tellurium(IV) oxide (TeO2) (space group P21/c) was studied in HSE06, where its calculated electronic band gap equals 4.23 eV. In the lab, TeO2 (amorphous) shows an optical gap of 3.44 eV.
Within HSE06, RaSe3S4 (space group P3) is found to have a calculated electronic band gap of 2.17 eV.
NaIr3GaAl2 (space group P4/nmm) was studied in HSE06, where its calculated electronic band gap equals 0.00 eV.
TaWN2 (space group P-6m2) was studied in r2SCAN, where its calculated electronic band gap equals 0.00 eV.
anti-Ruddlesden–Popper Ca4As2O was studied in HSE06, where its calculated electronic band gap equals 1.93 eV.
LiNiVO4 (space group P4122) was studied in HSE06, where its calculated electronic band gap equals 3.96 eV.
Th2TeSe3 (space group Pmn21) was studied in HSE06, where its calculated electronic band gap equals 0.64 eV.
Within HSE06, Fe8SnSe18 (space group P21/c) is found to have a calculated electronic band gap of 0.89 eV.
Ni11CuSn2Te4 (space group P4mm) was studied in PBEsol, where its calculated electronic band gap equals 0.00 eV.
RuPt2Sb2As2Te2 (space group Pbca) was studied in HSE06, where its calculated electronic band gap equals 0.32 eV.
Within DD-r2SCANH with spin-orbit coupling, Zr2O(AsO4)2 (space group Cmce) is found to have a calculated electronic band gap of 7.70 eV.
AuSbO4 (space group P2/m) was studied in HSE06, where its calculated electronic band gap equals 2.98 eV.
Within r2SCAN, NiAl6TiO12 (space group P-1) is found to have a calculated electronic band gap of 2.44 eV.
BaLaCuTe3 (space group Cmcm) was studied in r2SCAN, where its calculated electronic band gap equals 1.07 eV.
Bi23AuAl8O48 (space group Pm) was studied in r2SCANh, where its calculated electronic band gap equals 2.66 eV.
NaPtGa2 (space group P-3m1) was studied in HSE06, where its calculated electronic band gap equals 0.00 eV.
LaNi2Al3 (space group Cmcm) was studied in r2SCAN, where its calculated electronic band gap equals 0.00 eV.
Within HSE06, Sr3Sn4Se (space group I4/mcm) is found to have a calculated electronic band gap of 0.00 eV.
Within HSE06, Bi2TeS2 (space group Pnma) is found to have a calculated electronic band gap of 1.37 eV.
Within r2SCAN, Ag14Sb12O37 (space group P3) is found to have a calculated electronic band gap of 0.00 eV.
In7HfGe7BO28 (space group P1) was studied in HSE06, where its calculated electronic band gap equals 3.54 eV.
In4Al2O9 (space group Cmcm) was studied in HSE06, where its calculated electronic band gap equals 3.30 eV.
Within r2SCAN, MgTh2N3 (space group Immm) is found to have a calculated electronic band gap of 0.00 eV.
BaCaSc2O5 (space group P4/mmm) was studied in HSE06, where its calculated electronic band gap equals 3.83 eV.
Within r2SCAN, Fe7Ni16B6 (space group F-43m) is found to have a calculated electronic band gap of 0.00 eV.
Cu3Ta6WO19 (space group P63/m) was studied in r2SCAN, where its calculated electronic band gap equals 0.39 eV.
Ba3Ga3Sn2SbO14 (space group P321) was studied in G0W0 with spin-orbit coupling, where its calculated electronic band gap equals 4.88 eV.
Mg4Ni3Ga2O10 (space group P-1) was studied in HSE06, where its calculated electronic band gap equals 4.56 eV.
KCu5S3 (space group Cmcm) was studied in HSE06, where its calculated electronic band gap equals 0.98 eV.
Pt4Ag3Au5 (space group P-62m) was studied in r2SCAN, where its calculated electronic band gap equals 0.00 eV.
Within HSE06, Be3CrO6 (space group P-421m) is found to have a calculated electronic band gap of 4.06 eV.
Pb2YSbO6 (space group R3) was studied in r2SCAN, where its calculated electronic band gap equals 3.43 eV.